r2SCAN+rVV10 predicts that Al$_{27.3}$Zr$_{10.6}$O$_{62.1}$ glass (remark: a learned potential made the glass; this method failed its lab check; its conductivities tend to be low) has a Allen-Feldman thermal conductivity (100 K) of 0.489 W/(m K), a Allen-Feldman thermal conductivity (150 K) of 0.755 W/(m K), a Allen-Feldman thermal conductivity (200 K) of 0.960 W/(m K), a Allen-Feldman thermal conductivity (250 K) of 1.11 W/(m K), a Allen-Feldman thermal conductivity (400 K) of 1.37 W/(m K) and a Allen-Feldman thermal conductivity (500 K) of 1.45 W/(m K).
r²SCAN gives amorphous Hf91Zr9 oxynitride with 46% N (remark: a learned potential made the glass) a static dielectric constant of 23.418.
r2SCAN+rVV10 predicts that Zr$_{19}$La$_{10.9}$Hf$_{5.3}$O$_{64.9}$ glass (remark: a learned potential made the glass; this method failed its lab check; its conductivities tend to be low) has a Allen-Feldman thermal conductivity (600 K) of 0.976 W/(m K).
r2SCAN+rVV10 gives Al$_{27.7}$B$_{9.9}$Zr$_2$O$_{60.4}$ glass (remark: a learned potential made the glass) a density of 3.09 g/cm³.